We ran DFT-PBEsol on Ca2 Nb1 O6 Y1 (R3) and found that its E_f is -3.2 eV atom⁻¹.
We ran DFT (r2SCAN) on Sn1 Y2 Zn3 (P3m1) and found that its E_f is -0.6 eV atom⁻¹.
When Br3 Cl1 Zn1 (Pmma) is calculated with r²SCAN+rVV10, the frequency of the lowest Γ-point optical mode is -19 cm-1 and the max. Gamma-point phonon frequency (incl. LO/TO splitting) is 281 cm-1.
When Cu1 Sb3 Zr2 (P-4m2) (compare: mixture) is calculated with PBEsol against the same mixture, the ΔE vs. competing-phase mixture (PBEsol) is 69 meV per atom.
When Cs2 S3 Te1 (P2₁/c) (temperature: 300) is calculated with self-consistent phonons (a learned potential corrected by r²SCAN+rVV10, on DFT's structure as the potential relaxed it when warm), the σ^A (300 K, SCPH, r2SCAN-corrected MLIP, no zero-point motion) is 0.34.
When Be1 C2 Mg1 N4 (C222) is calculated with hybrid DFT (HSE06), the calculated direct gap E_g^dir is 5.45 eV and the density is 2.02 g/cm³.
We ran r²SCAN+rVV10 on Ba2 H1 I1 O1 (Cmme) and found that its net magnetic moment μ is 0.0 μ_B/atom.
When Cu1 N2 Nb1 (R-3m) is calculated with DFT (r2SCAN), the density is 6.18 g/cm³, the energy relative to competing phases is 137 meV per atom and the E_coh is 5.56 eV atom⁻¹.